Simulation summary

formula, space group, theory, free path beyond which half of the heat is carried at 300 K by the Boltzmann equation in r2SCAN [nm], share of the heat-carrying phonons' scattering that is by four-phonon collisions at 300 K by the Boltzmann equation in r2SCAN [%]
NdAlGe, I4_1md, r2SCAN, 54.0, 9.0
EuGd2Te4, P2/m, r2SCAN, 22.1, 8.1
K2MnSe2, Ibam, r2SCAN, 15.4, 12.5
CuHgInTe3, Cm, r2SCAN, 79.3, 24.0